DFT results

[hybrid DFT (HSE06)] oxygen vacancy (V_O) close to the interface between amorphous SiO2 and amorphous InGaZnO4, 0.8 Å into the amorphous InGaZnO4 from interface 1 (remark: one site in one model; one charge is only metastable; a lower structure may be missing; this method missed its lab check): ε(+2/+1) − E_VBM, a-InGaZnO4 = 3.78 eV
[TASK] V_O–N complex near the a-Al2O3/a-InGaZnO4 interface, 2.5 Å into the amorphous InGaZnO4 from interface 2 (remark: one site in one model; a metastable level in HSE06; the glass itself may hold the carrier; includes a wider rearrangement of the stack; the same calculation in HSE06 missed its lab check): ε(0/-1) − E_VBM, a-InGaZnO4 = 0.61 eV